Calculated properties

PBEsol gives the (001) orthorhombic HfTiSi surface (Cmcm) (film 6.4 angstroms in thickness) a density of states N(E) averaged over approximately EF ± 0.2 eV of 1.329 states/eV per atom.

LDA gives the (010) monoclinic In₂SbBi surface (P2₁/m) (film 4.8 angstroms in thickness) (remark: doubtful) a density of states N(E) averaged over approximately EF ± 0.2 eV of 0.215 states/eV per atom.

PBE predicts that the (101) tetragonal cobalt distannide surface (I4/mcm) (film 8.2 angstroms in thickness) has a density of states N(E) averaged over approximately EF ± 0.2 eV of 0.698 states/eV per atom.

LDA gives the (110) tetragonal Ti₂AgZn surface (P4/mmm) (film 8.0 angstroms in thickness) a density of states N(E) averaged over approximately EF ± 0.2 eV of 1.456 states/eV per atom, an electron spin polarization in an energy window around EF of 2.58 % and a highest spin moment of any atom of 0.560 μB.

LDA gives tetragonal MnFePtCo (P4mm) a density of states N(E) averaged over approximately EF ± 0.2 eV of 0.875 states/eV per atom, a Fermi velocity averaged over the Fermi surface of 2.510 10⁵ m/s, an electron spin polarization in an energy window around EF of -47.08 % and a highest spin moment of any atom of 3.396 μB.

PBEsol gives the (001) B1 hafnium(III) nitride surface (film 9.1 angstroms in thickness) a density of states N(E) averaged over approximately EF ± 0.2 eV of 0.447 states/eV per atom.

PBEsol predicts that the (001) orthorhombic rhodium monogermanide surface (Pnma) (film 16.1 angstroms in thickness) has a density of states N(E) averaged over approximately EF ± 0.2 eV of 0.425 states/eV per atom.

PBE predicts that orthorhombic ordered W₀.₅Mo₀.₅ (Imma) has a density of states N(E) averaged over approximately EF ± 0.2 eV of 0.522 states/eV per atom.

PBE gives the (110) L10 TiGa surface (film 21.6 angstroms in thickness) a density of states N(E) averaged over approximately EF ± 0.2 eV of 0.808 states/eV per atom.

LDA gives Pd2InAs (Pmn21) a density of states N(E) averaged over approximately EF ± 0.2 eV of 0.277 states/eV per atom.

AM05 gives the (001) alpha-Sr₂VO₄ surface (I4/mmm) (film 18.8 angstroms in thickness) a density of states N(E) averaged over approximately EF ± 0.2 eV of 0.344 states/eV per atom, an electron spin polarization in an energy window around EF of 81.48 % and a highest spin moment of any atom of 0.707 μB.

r²SCAN predicts that the (100) orthorhombic W₂MoSi₆ surface (Fmmm) (film 6.8 angstroms in thickness) has a density of states N(E) averaged over approximately EF ± 0.2 eV of 0.631 states/eV per atom.

PBEsol gives the (11-20) surface of TiW2 (P-3m1) (4.4 Å film) a density of states N(E) averaged over approximately EF ± 0.2 eV of 1.410 states/eV per atom.

PW91 gives the (100) orthorhombic CuAs₂ surface (Pnnm) (film 9.5 angstroms in thickness) a density of states N(E) averaged over approximately EF ± 0.2 eV of 0.371 states/eV per atom.

WC predicts that AuAl (Pnma) has a density of states N(E) averaged over approximately EF ± 0.2 eV of 0.233 states/eV per atom.

PBEsol predicts that the (100) orthorhombic MgPb surface (Pmma) (film 13.3 angstroms in thickness) (remark: doubtful) has a density of states N(E) averaged over approximately EF ± 0.2 eV of 0.413 states/eV per atom.

PBEsol predicts that HfZrC (Pmn21) has a density of states N(E) averaged over approximately EF ± 0.2 eV of 0.659 states/eV per atom.

r²SCAN predicts that the (100) orthorhombic PtNiSi₂ surface (Pmn2₁) (film 7.0 angstroms in thickness) has a density of states N(E) averaged over approximately EF ± 0.2 eV of 0.379 states/eV per atom.

PBEsol predicts that the (110) elemental rhodium surface (film 4.0 angstroms in thickness) has a density of states N(E) averaged over approximately EF ± 0.2 eV of 2.116 states/eV per atom.

PBEsol gives the (11-20) surface of AuCuSnBi (P3m1) (4.4 Å film) a density of states N(E) averaged over approximately EF ± 0.2 eV of 0.353 states/eV per atom.

LDA predicts that rhombohedral PbSiGe₂ (R3m) has a density of states N(E) averaged over approximately EF ± 0.2 eV of 0.164 states/eV per atom and a Fermi velocity averaged over the Fermi surface of 6.239 10⁵ m/s.

PBE+D3 gives the (110) surface of AgCuAl2 (P4mm) (7.9 Å film) a density of states N(E) averaged over approximately EF ± 0.2 eV of 0.382 states/eV per atom.

WC predicts that a (101̄0)-oriented film of tantalum(III) nitride (thickness ≈ 8 Å) has a density of states N(E) averaged over approximately EF ± 0.2 eV of 0.406 states/eV per atom.

PBEsol gives the (112̄0) hexagonal AuCuSn₂ surface (P6̄m2) (film 4.3 angstroms in thickness) (remark: doubtful) a density of states N(E) averaged over approximately EF ± 0.2 eV of 0.373 states/eV per atom.